First-principles data

A neutral vacancy on the O sublattice (site 2 of 3) in Ruddlesden-Popper Sr₃Mn₂O₇ (supercell size: 48 atoms, reference: pure elements) was studied in DFT-PBEsol (remark: not the ground state), where its E_f equals 3.09 eV.
Within DFT-PBEsol, a neutral Mn-on-Cu antisite in SrCuMnSe3 [P21/m] (24-atom cell, from the pure elements) is found to have an E_f of 0.32 eV.
Within DFT (r2SCAN), a neutral vacancy on the Co sublattice in Co₂WSi₃ [P4̄m2, tetragonal] (supercell size: 24 atoms, reference: pure elements) is found to have an E_f of 3.58 eV.
A neutral vacancy on the Fe sublattice (next to 2 Co, 6 Fe and 4 Ni) in Fe₄Co₃Ni₃ [Pm, monoclinic] (supercell size: 40 atoms, reference: pure elements) was studied in SevenNet-l3i5 (machine-learned potential), where its E_f equals 0.94 eV.
A neutral vacancy on the F sublattice (3-fold site) in cotunnite-type manganese(II) fluoride [Pnma, orthorhombic] (Mn-rich case, periodic cell with 24 atoms) was studied in DFT (r2SCAN) (remark: not the ground state), where its E_f equals 1.38 eV.
A neutral As vacancy (site 2 of 7) in In4GaAl2As7 [R3m] (42-atom cell, from the pure elements) was studied in MS-B86bl (remark: doubtful: it includes the strain energy of another functional's geometry), where its E_f equals 2.75 eV.
A neutral vacancy on the Co sublattice in ZrCo₂Zn [P4/mmm, tetragonal] (supercell size: 32 atoms, reference: pure elements) was studied in DFT-PBEsol, where its E_f equals 1.42 eV.
A neutral Pd vacancy (10-fold site) in Pd7InBi2Te2 [I4/mmm] (24-atom cell, from the pure elements) was studied in DFT (r2SCAN), where its E_f equals 1.08 eV.
Within PET-OMat-S (machine-learned potential), a neutral Nb vacancy (site 1 of 3) in Nb5Ir4Zn [P4/mmm] (40-atom cell, from the pure elements) is found to have an E_f of 2.37 eV.
Within DFT-PBEsol, a neutral vacancy on the O sublattice (2-fold site) in strontium pyroniobate [C2/m, monoclinic] (supercell size: 33 atoms, reference: pure elements) is found to have an E_f of 5.84 eV.
A neutral vacancy on the Zr sublattice (site 1 of 3) in Zr₅Ag [P4/mmm, tetragonal] (Ag-rich case, periodic cell with 24 atoms) was studied in DFT-PBEsol, where its E_f equals 2.18 eV.
Within DFT (r2SCAN), a neutral vacancy on the As sublattice in NpAsSe [P4/nmm, tetragonal] (supercell size: 24 atoms, reference: pure elements) (remark: doubtful: it includes the strain energy of another functional's geometry) is found to have an E_f of 0.89 eV.
A neutral Ti-on-Ta antisite defect in TiTa₂NbC₄ [P4/mmm, tetragonal] (supercell size: 32 atoms, reference: pure elements) was studied in rMS-RPBEl (remark: doubtful: it includes the strain energy of another functional's geometry), where its E_f equals -0.72 eV.
A neutral vacancy on the Pb sublattice in Pb₂HgS₂I₂ [C2/m, monoclinic] (supercell size: 35 atoms, reference: pure elements) was studied in DFT (r2SCAN) (remark: doubtful: it includes the strain energy of another functional's geometry), where its E_f equals 3.76 eV.
A neutral vacancy on the Cr sublattice in Ta₆CrAlC₄ [P6̄m2, hexagonal] (supercell size: 48 atoms, reference: pure elements) was studied in DFT-PBEsol, where its E_f equals 1.13 eV.
Within DFT-PBEsol, a neutral vacancy on the Sc sublattice (site 2 of 3) in LaSc₃Zn₄ [P4/mmm, tetragonal] (supercell size: 32 atoms, reference: pure elements) is found to have an E_f of 1.70 eV.
A neutral vacancy on the Ti sublattice in TiPbO₄ [I4₁md, tetragonal] (supercell size: 24 atoms, reference: pure elements) was studied in SevenNet-l3i5 (machine-learned potential) (remark: doubtful: the cell's symmetry or starting geometry may have kept it from a lower structure), where its E_f equals 14.58 eV.
A neutral As-on-N antisite in In3GaN2As2 [Cmm2] (32-atom cell, from the pure elements) was studied in SevenNet-0 (machine-learned potential), where its E_f equals -0.71 eV.
A neutral Mn self-interstitial in K₃MnH₅ [I4/mcm, tetragonal] (supercell size: 36 atoms, reference: pure elements) was studied in AM05 (remark: not the ground state; doubtful: it includes the strain energy of another functional's geometry), where its E_f equals 1.87 eV.
Within DFT-PBEsol, a neutral Ag self-interstitial in LaAg₈Zn₄ [C2/m, monoclinic] (supercell size: 26 atoms, reference: pure elements) is found to have an E_f of 1.98 eV.
Within hybrid DFT (HSE06), a neutral vacancy on the Ca sublattice in CaRh₂Ge₂ [I4/mmm, tetragonal] (supercell size: 25 atoms, reference: pure elements) (remark: doubtful: it includes the strain energy of another functional's geometry) is found to have an E_f of 3.35 eV.
Within DFT (r2SCAN), neutral He at an interstitial site in NiAu₄Ag [P4/mmm, tetragonal] (supercell size: 24 atoms, reference: pure elements) is found to have an E_f of 3.51 eV.
A neutral vacancy on the Be sublattice in BeCdSe₂ [P4̄m2, tetragonal] (supercell size: 32 atoms, reference: pure elements) was studied in MACE-MPA-0 (machine-learned potential), where its E_f equals 1.59 eV.
A neutral vacancy on the Al sublattice (site 3 of 4) in ScAlN₂ [Pm, monoclinic] (supercell size: 32 atoms, reference: pure elements) was studied in hybrid DFT (HSE06) (remark: doubtful: it includes the strain energy of another functional's geometry), where its E_f equals 8.66 eV.